amorphous SiO2–MgO (95 mol% SiO2, 5 mol% MgO) by r²SCAN+rVV10 (remark: a learned potential made the glass) => specific heat capacity in the harmonic approximation at 500 K 0.973 kJ/(kg K), specific heat capacity in the harmonic approximation at 600 K 1.04 kJ/(kg K)
amorphous SiO2–P2O5–B2O3 (81.7 mol% SiO2, 9.5 mol% P2O5, 8.9 mol% B2O3) by r²SCAN+rVV10 (remark: a learned potential made the glass; the cells have voids) => specific heat capacity in the harmonic approximation at 100 K 0.273 kJ/(kg K), specific heat capacity in the harmonic approximation at 150 K 0.420 kJ/(kg K), specific heat capacity in the harmonic approximation at 200 K 0.547 kJ/(kg K), specific heat capacity in the harmonic approximation at 250 K 0.654 kJ/(kg K), specific heat capacity in the harmonic approximation at 300 K 0.746 kJ/(kg K), specific heat capacity in the harmonic approximation at 400 K 0.889 kJ/(kg K)
amorphous Sn69In19Ga12 oxide by r²SCAN+rVV10 (remark: a learned potential made the glass) => specific heat capacity in the harmonic approximation at 500 K 0.448 kJ/(kg K), specific heat capacity in the harmonic approximation at 600 K 0.463 kJ/(kg K)
amorphous Sb18Te31Se51 (at.%) by r²SCAN+rVV10 (remark: a learned potential made the glass) => specific heat capacity in the harmonic approximation at 100 K 0.195 kJ/(kg K), specific heat capacity in the harmonic approximation at 150 K 0.219 kJ/(kg K), specific heat capacity in the harmonic approximation at 200 K 0.230 kJ/(kg K), specific heat capacity in the harmonic approximation at 250 K 0.235 kJ/(kg K), specific heat capacity in the harmonic approximation at 300 K 0.238 kJ/(kg K), specific heat capacity in the harmonic approximation at 400 K 0.241 kJ/(kg K)
amorphous Co60Zr15B5P20 (at.%) by r2SCAN (remark: a learned potential made the glass) => specific heat capacity in the harmonic approximation at 500 K 0.427 kJ/(kg K), specific heat capacity in the harmonic approximation at 600 K 0.433 kJ/(kg K)
amorphous B38C31H11N20 (mass density 3.148 g cm⁻³) by r²SCAN+rVV10 (remark: a learned potential made the glass; the glass is under strong stress) => specific heat capacity in the harmonic approximation at 100 K 0.0781 kJ/(kg K), specific heat capacity in the harmonic approximation at 150 K 0.212 kJ/(kg K), specific heat capacity in the harmonic approximation at 200 K 0.386 kJ/(kg K), specific heat capacity in the harmonic approximation at 250 K 0.576 kJ/(kg K), specific heat capacity in the harmonic approximation at 300 K 0.764 kJ/(kg K), specific heat capacity in the harmonic approximation at 400 K 1.10 kJ/(kg K)
amorphous Zr0.58Hf0.42O1.22N0.52 by r²SCAN+rVV10 (remark: a learned potential made the glass) => specific heat capacity in the harmonic approximation at 100 K 0.135 kJ/(kg K), specific heat capacity in the harmonic approximation at 150 K 0.206 kJ/(kg K), specific heat capacity in the harmonic approximation at 200 K 0.263 kJ/(kg K), specific heat capacity in the harmonic approximation at 250 K 0.304 kJ/(kg K), specific heat capacity in the harmonic approximation at 300 K 0.335 kJ/(kg K), specific heat capacity in the harmonic approximation at 400 K 0.373 kJ/(kg K)
amorphous Al35Hf24Si24Zr17 oxynitride with 9% N by r²SCAN+rVV10 (remark: a learned potential made the glass) => specific heat capacity in the harmonic approximation at 100 K 0.162 kJ/(kg K), specific heat capacity in the harmonic approximation at 150 K 0.258 kJ/(kg K), specific heat capacity in the harmonic approximation at 200 K 0.338 kJ/(kg K), specific heat capacity in the harmonic approximation at 250 K 0.403 kJ/(kg K), specific heat capacity in the harmonic approximation at 300 K 0.453 kJ/(kg K), specific heat capacity in the harmonic approximation at 400 K 0.523 kJ/(kg K)